Calculated properties

Zn2ScSbO6 in R3 by G0W0@r²SCAN (with r²SCAN's spin-orbit coupling added) => calculated direct bandgap Eg,dir (G0W0 with SOC) 4.97 eV, calculated difference between the direct and fundamental band gaps (G0W0+SOC) 0.02 eV
GeSbO3(AsO4) in #2 by G0W0@r²SCAN (with r²SCAN's spin-orbit coupling added) => calculated direct bandgap Eg,dir (G0W0 with SOC) 5.45 eV, calculated difference between the direct and fundamental band gaps (G0W0+SOC) 0.05 eV